Simulation summary

HfCoNi (P-4m2), 2/2 SL by GGA-PBEsol => density of states within about 0.4 eV of the Fermi level 1.067 states/eV per atom, spin polarisation near the Fermi level -18.33 %, largest spin moment on one atom 0.453 μB
TaPbS2 (P63/mmc) by BLYP (remark: doubtful) => density of states within about 0.4 eV of the Fermi level 0.340 states/eV per atom
Nb3Sb (Pm-3n) by GGA-PBEsol => density of states within about 0.4 eV of the Fermi level 0.611 states/eV per atom
δ-NbNi3 by SCAN => density of states within about 0.4 eV of the Fermi level 0.614 states/eV per atom
hexagonal close-packed Pt by rev-vdW-DF2 => density of states within about 0.4 eV of the Fermi level 1.544 states/eV per atom
ZrNbCN (P4/nmm), 2/2 SL by r2SCAN meta-GGA => density of states within about 0.4 eV of the Fermi level 0.343 states/eV per atom
ZrSnSe2S2 (Cm), 1 + 1 superlattice by r2SCAN+rVV10 => density of states within about 0.4 eV of the Fermi level 0.116 states/eV per atom
BaPtAs (P63/mmc) by GGA-PBEsol => density of states within about 0.4 eV of the Fermi level 0.574 states/eV per atom
antiperovskite ZnCNi3 by r2SCAN meta-GGA (remark: doubtful) => density of states within about 0.4 eV of the Fermi level 0.620 states/eV per atom
NbCoPtAl (Pmmm) by GGA-PBEsol (remark: doubtful: the average over energy may be far from the value at the Fermi level itself, and can even change the other way) => density of states within about 0.4 eV of the Fermi level 1.037 states/eV per atom
Ba4BiSb (P4/mmm), 2 + 2 superlattice by GGA-PBEsol => density of states within about 0.4 eV of the Fermi level 0.741 states/eV per atom
AlGaNAs (P3m1) by r2SCAN meta-GGA => density of states within about 0.4 eV of the Fermi level 0.086 states/eV per atom
TaWMo2As4 (Pmm2) by MS2 => density of states within about 0.4 eV of the Fermi level 0.489 states/eV per atom
TiMoS4 (P-6m2) by DFT-LDA => density of states within about 0.4 eV of the Fermi level 0.224 states/eV per atom
Bi2FeRuO6 (R3), 1/1 SL by WC (remark: doubtful: the average over energy may be far from the value at the Fermi level itself, and can even change the other way) => density of states within about 0.4 eV of the Fermi level 0.653 states/eV per atom
Pt3As (I4/mmm) by LDA (VWN) => density of states within about 0.4 eV of the Fermi level 0.583 states/eV per atom